crystal & system & method & remark & mean optical dielectric constant \\
\hline
tetragonal P42/nmc ZrO$_{2}$ with Bi substituting 18.8% of the cation sites and charge-compensating vacancies on 4.69% of the O sites & stress-free, one quasi-random Zr26Bi6O61 cell & DFT-HSE06 & not checked against measurements; the tetragonal cell is distorted, and is tetragonal only on average; the cell is held, and may deform if free & 4.93 \\